Simulation summary

Task: estimate the HSE06 with spin–orbit coupling result for conduction-band electrons in Cs$_{3}$Mg$_{2}$Cl$_{7}$ (space group No. 139).
Answer: peak τ-scaled power factor σS²/τ at 300 K 2.8 ×10¹⁰ W/(m K² s), peak τ-scaled power factor σS²/τ at 600 K 7.1 ×10¹⁰ W/(m K² s) and peak τ-scaled power factor σS²/τ at 900 K 11 ×10¹⁰ W/(m K² s)

Q: What does r2SCAN with spin–orbit coupling give for free holes in gamma-indium(II) selenide (space group No. 160) (remark: The undoped crystal's own electrons and holes change the coefficient by 10 μV/K or more up to 10¹⁸ per cm³ at 900 K, and the second set's often at heavier doping and lower temperature too. Those values hang on the gap, and on giving electrons and holes the same relaxation time. r2SCAN usually makes a gap too narrow. HSE06 gives these bands a gap of 1.13 eV)?
A: The peak τ-scaled power factor σS²/τ at 300 K is 5.5 ×10¹⁰ W/(m K² s), the peak τ-scaled power factor σS²/τ at 600 K is 13 ×10¹⁰ W/(m K² s) and the peak τ-scaled power factor σS²/τ at 900 K is 22 ×10¹⁰ W/(m K² s).

Task: estimate the r2SCAN with spin–orbit coupling result for conduction-band electrons in CdSiN$_{2}$ (space group No. 33).
Answer: peak τ-scaled power factor σS²/τ at 300 K 2.3 ×10¹⁰ W/(m K² s), peak τ-scaled power factor σS²/τ at 600 K 6.4 ×10¹⁰ W/(m K² s) and peak τ-scaled power factor σS²/τ at 900 K 12 ×10¹⁰ W/(m K² s)

Task: estimate the r2SCAN with spin–orbit coupling result for holes in YHfF7 (space group P21) (remark: The holes are so heavy that they may hop rather than move in bands, which the calculation assumes).
Answer: peak τ-scaled power factor σS²/τ at 300 K 3.3 ×10¹⁰ W/(m K² s), peak τ-scaled power factor σS²/τ at 600 K 3.1 ×10¹⁰ W/(m K² s) and peak τ-scaled power factor σS²/τ at 900 K 3.5 ×10¹⁰ W/(m K² s)

Task: estimate the r2SCAN with spin–orbit coupling result for electrons in SrTiO3 (space group P4mm).
Answer: (PF/τ)_max (300 K, abs(S) ≥ 100 μV/K) 19 ×10¹⁰ W/(m K² s)

Q: What does r2SCAN with spin–orbit coupling give for holes in Ba2Mg2As2O (space group C2/m)?
A: The peak τ-scaled power factor σS²/τ at 300 K is 15 ×10¹⁰ W/(m K² s), the peak τ-scaled power factor σS²/τ at 600 K is 28 ×10¹⁰ W/(m K² s) and the peak τ-scaled power factor σS²/τ at 900 K is 40 ×10¹⁰ W/(m K² s).

Task: estimate the r2SCAN with spin–orbit coupling result for free holes in barium lutetium tantalate (Ba$_{2}$LuTaO$_{6}$) (space group No. 225).
Answer: peak τ-scaled power factor σS²/τ at 300 K 22 ×10¹⁰ W/(m K² s), peak τ-scaled power factor σS²/τ at 600 K 40 ×10¹⁰ W/(m K² s) and peak τ-scaled power factor σS²/τ at 900 K 45 ×10¹⁰ W/(m K² s)

Task: estimate the r2SCAN with spin–orbit coupling result for electrons in Bi3ScO6 (space group P21/c).
Answer: peak τ-scaled power factor σS²/τ at 300 K 6.9 ×10¹⁰ W/(m K² s), peak τ-scaled power factor σS²/τ at 600 K 17 ×10¹⁰ W/(m K² s) and peak τ-scaled power factor σS²/τ at 900 K 26 ×10¹⁰ W/(m K² s)

Q: What does HSE06 with spin–orbit coupling give for free holes in Cu$_{2}$ZnGeTe$_{4}$ (space group No. 121)?
A: The (PF/τ)_max (300 K, abs(S) ≥ 100 μV/K) is 4.3 ×10¹⁰ W/(m K² s), the (PF/τ)_max (600 K, abs(S) ≥ 100 μV/K) is 14 ×10¹⁰ W/(m K² s) and the (PF/τ)_max (900 K, abs(S) ≥ 100 μV/K) is 31 ×10¹⁰ W/(m K² s).

Task: estimate the r2SCAN with spin–orbit coupling result for conduction-band electrons in Mg$_{6}$Bi$_{2}$AsN (space group No. 225) (remark: The undoped crystal's own electrons and holes change the coefficient by 10 μV/K or more up to 10¹⁸ per cm³ at 900 K, and the second set's often at heavier doping and lower temperature too. Those values hang on the gap, and on giving electrons and holes the same relaxation time. r2SCAN usually makes a gap too narrow. HSE06 gives these bands a gap of 0.39 eV).
Answer: peak τ-scaled power factor σS²/τ at 300 K 9.4 ×10¹⁰ W/(m K² s), peak τ-scaled power factor σS²/τ at 600 K 31 ×10¹⁰ W/(m K² s) and peak τ-scaled power factor σS²/τ at 900 K 58 ×10¹⁰ W/(m K² s)

Task: estimate the HSE06 with spin–orbit coupling result for free holes in YTa$_{3}$N$_{6}$ (space group No. 11).
Answer: peak τ-scaled power factor σS²/τ at 300 K 6.6 ×10¹⁰ W/(m K² s), peak τ-scaled power factor σS²/τ at 600 K 18 ×10¹⁰ W/(m K² s) and peak τ-scaled power factor σS²/τ at 900 K 28 ×10¹⁰ W/(m K² s)

Q: What does HSE06 with spin–orbit coupling give for conduction-band electrons in Mg$_{2}$InSbO$_{6}$ (space group No. 146)?
A: The peak τ-scaled power factor σS²/τ at 300 K is 2.4 ×10¹⁰ W/(m K² s), the peak τ-scaled power factor σS²/τ at 600 K is 6.6 ×10¹⁰ W/(m K² s) and the peak τ-scaled power factor σS²/τ at 900 K is 12 ×10¹⁰ W/(m K² s).